Calculated properties

## C7H7NO6Sr in P-1, missing O atom (VO), Wyckoff position 2i (0.35, 0.85, 0.47), chemical potentials set by the decomposition products
r2SCAN+rVV10 with HSE06 band edges results
defect formation energy E^f for a mid-gap Fermi level: 1.07 eV

## VRuAs in F-43m, S on As's site, in the growth that favours it most
r2SCAN with HSE06 band edges results
remark: further charges may be stable
defect formation energy E^f for a mid-gap Fermi level: 1.58 eV

## β-Ga2O3 in C2/m, (20-1)-oriented surface, outermost layer Ga, subsurface O
r2SCAN results
perpendicular relaxation of the outermost gallium atoms away from the slab's central plane: -0.63 Å

## BaTiCuAs2 (barium titanium copper arsenide) in I-4m2, dilute Si solute
r2SCAN results
remark: it replaces As
enthalpy of solution at saturation: 0.76 eV
ΔV: -0.6 Å³ per solute atom

## Pb2CdO2Cl2 in C2/m
HSE06 results
calculated E_g (monolayer): 4.22 eV

## LaY3Se6 (lanthanum yttrium selenide) in P2_1/m, (001)-oriented surface, outermost layer Se, subsurface YSe, from the bulk band edges
HSE06 results
ionization energy: 5.21 eV

## pyrite-type PtAs2, (111)-oriented surface, outermost layer 3 As, subsurface As
r2SCAN results
mean of the two principal surface stresses (tension positive): 1.3 N/m

## Y6AuS5 (yttrium gold sulfide) in C2/m, (001)-oriented surface, outermost layer 3 Y, subsurface 3 S
r2SCAN results
WF: 3.86 eV

## anatase TiO2, interstitial Ni (Ni_i) diffusion, 2+ charge state, unpaired electrons: 2
RPA+ on r2SCAN's orbitals results
remark: this method missed its lab check
migration energy E_m for 3D transport: 0.66 eV

## Ni2B (nickel boride) in I4/mcm, (110)-oriented surface, outermost layer Ni, subsurface 2 B
r2SCAN results
WF: 4.73 eV

## orthorhombic GdTiO3, interstitial O (O_i) diffusion, ion charge: -2, path: the easiest
HSE06 on a learned potential's paths results
barrier height for migration: 0.39 eV

## AgBiSCl2 in Cmcm, Bi-on-Ag antisite (BiAg)
r2SCAN with HSE06 band edges results
remark: further charges may be stable
no-phonon line energy for hole trapping by the defect in charge state +1: 1.69 eV
d_FC (hole capture, initial charge state +1): 0.99 eV
⟨ħω⟩ (h⁺ capture, initial q = +1): 16 meV
lower bound on the Huang–Rhys factor S for hole capture in charge state +1: 62.5
classical activation energy for non-radiative capture of a hole by the defect with charge +1: 0.12 eV
photoluminescence peak energy for radiative recombination of a valence-band hole with the defect in charge state +1: 0.70 eV

## Th2Au intermetallic in I4/mcm, (211)-oriented surface, outermost layer Au, subsurface Th
r2SCAN results
specific surface energy: 1.14 J/m²

## CuSi2P3 in Cc, (010)-oriented surface, outermost layer CuSiP2, subsurface Si2P2
r2SCAN results
lowest empty surface level below the bottom of the conduction band: 0.43 eV
mean of the two principal surface stresses (tension positive): -0.4 N/m

## Ta6Zn7 intermetallic in R-3m, (0001)-oriented surface, outermost layer Ta, subsurface Zn and, on the other side, outermost layer 3 Zn, subsurface Ta
r2SCAN results
mean specific surface energy: 2.25 J/m²
average isotropic surface stress (positive = tensile): 2.4 N/m

## SrAl4O7 (strontium aluminum oxide) in C2/c, Cl replacing O (ClO), Wyck. 4e, frac. coords [0, 0.47, 0.25]
HSE06 results
remark: further charges may be stable
trap level E_t − E_v (−/+): 5.42 eV
trap depth E_c − E_t (−/+): 0.12 eV

## rock-salt BaO in Fm-3m, (210) surface, ending in half a plane of BaO over BaO
r2SCAN results
perpendicular relaxation of the outermost barium atoms away from the slab's central plane: -0.03 Å
perpendicular relaxation of the outermost oxygen atoms away from the slab's central plane: -0.26 Å

## olivine-type Mg2SiS4, Al replacing Si (AlSi), at the allowed chemical potentials that minimize its formation energy
r2SCAN with HSE06 band edges results
remark: further charges may be stable
defect formation energy E^f for a mid-gap Fermi level: -0.22 eV

## Ag1.5Cu0.5CdSiS4 in Pmn21, random alloy
r2SCAN results
atomic volume: 21.4 Å3/atom

## SiSe in Cmc2_1
r2SCAN+rVV10 results
calculated E_g (monolayer): 0.82 eV
calculated minimum direct band gap of the monolayer: 0.83 eV

## SrAlB3O7 in Cmme, (110) surface, ending in half a plane of BO over O, from the bulk band edges
r2SCAN results
electron affinity χ: 1.66 eV

## ZnIn2Se2S2 in P1, Fe replacing Zn (FeZn)
r2SCAN+rVV10 with HSE06 band edges results
trap level E_t − E_v (0/+): 0.85 eV
trap depth E_c − E_t (0/+): 1.33 eV

## C9H8O4S in P-1, missing O atom (VO), Wyckoff position 2i (0.24, 0.61, 0.89), chemical potentials set by the decomposition products
r2SCAN+rVV10 with HSE06 band edges results
E_form at the VBM (q = 0): 0.91 eV
E_form at the VBM (q = -1): 3.94 eV

## orthorhombic MgSiO3 perovskite, missing O atom (VO), Wyckoff 8d, x = 0.2, y = 0.55, z = 0.7
r2SCAN with HSE06 band edges results
number of unpaired electrons in the +2 charge state: 0.00
number of unpaired electrons in the +1 charge state: 1
number of unpaired electrons in the 0 charge state: 0.00
number of unpaired electrons in the -1 charge state: 1
number of unpaired electrons in the -2 charge state: 0.00

## Ca2IrO4 (calcium iridium oxide) in Cmmm, (010)-oriented surface, outermost layer IrO2, subsurface O
r2SCAN results
WF: 5.21 eV

## BaCo2Ge2 in I4/mmm, (101) surface, ending in Ge over Co
r2SCAN results
perpendicular relaxation of the outermost germanium atoms away from the slab's central plane: 0.12 Å

## Cu2GaBSe4 in I-4, (101)-oriented surface, outermost layer Cu, subsurface Se, from the bulk band edges
HSE06 results
electron affinity χ: 3.40 eV

## Cs2PdI2Br4 in I4/mmm, (101)-oriented surface, outermost layer Cs, subsurface 2 Br, from the bulk band edges
HSE06 results
electron affinity χ: 4.55 eV

## LaCo5P3 in Cmcm, neutral La vacancy, La-rich
r2SCAN results
E_form: 4.56 eV

## monoclinic ZrO2 in P2_1/c, pair made of Ta replacing Zr and an O interstitial (Ta_Zr–O_i)
PBE0 results
remark: Ta_Zr–O_i(+1) is lower with its parts further apart
pair binding energy (positive means attraction) for (Ta_Zr-O_i)^{•} from Ta_Zr^{•} + O_i^{×}: -0.23 eV

## In2AlAs3 (indium aluminum arsenide) in I-4m2, In interstitial (In_i), at the allowed chemical potentials that minimize its formation energy
r2SCAN+rVV10 with HSE06 band edges results
defect formation energy E^f for a mid-gap Fermi level: 2.73 eV

## pseudocubic Si3P4 in P-43m, (100)-oriented surface, outermost layer Si, subsurface 2 P and, on the other side, outermost layer 2 P, subsurface 2 Si
r2SCAN results
mean specific surface energy: 0.83 J/m²
lowest empty surface level below the bottom of the conduction band: 0.10 eV
average isotropic surface stress (positive = tensile): 1.1 N/m